Compound & Symmetry & Case & Method & Remark & Formation energy per atom [eV/atom] \\
\hline
monoclinic Sc$_3$SbTe$_2$ & C2/m & C2/m-type ordering & PET-OMat-S (machine-learned potential) & - & -1.07 \\
YAu4In & Cmmm & - & PET-OMat-S (machine-learned potential) & - & -0.43 \\
hexagonal IrSb & P6$_3$mc & - & DFT-r2SCAN & - & 0.20 \\
orthorhombic Sc$_2$Ni$_2$Ge$_3$ & Cmcm & - & DFT-HSE06 & doubtful: it includes the strain energy of another functional's geometry & -0.74 \\
trigonal dizirconium carbide (Zr$_2$C) & P$\bar{3}$m1 & - & RPA@r2SCAN & - & -0.68 \\
cubic TaW$_2$ & Fd$\bar{3}$m & - & DFT-r2SCAN & - & 0.07 \\
rhombohedral MgMn$_4$S$_3$Se$_2$ & R3m & - & DFT-r2SCAN & not the ground state & -1.11 \\
monoclinic CdSn$_2$HgSe$_4$ & P2/m & - & DFT-HSE06 & doubtful: it includes the strain energy of another functional's geometry & -0.36 \\
trigonal Ba$_2$NiPtSe$_6$ & P$\bar{3}$m1 & - & DFT-r2SCAN & doubtful: it includes the strain energy of another functional's geometry & -1.04 \\
cubic Hf$_6$WSi & Pm$\bar{3}$ & - & PET-OMAD-S (machine-learned potential) & - & -0.09 \\
tetragonal Co$_4$Al$_3$Si & P4/mmm & - & PET-OMat-S (machine-learned potential) & - & -0.59 \\
orthorhombic Cu$_2$CdSiTe$_4$ & Aem2 & - & DFT-PBEsol & - & -0.11 \\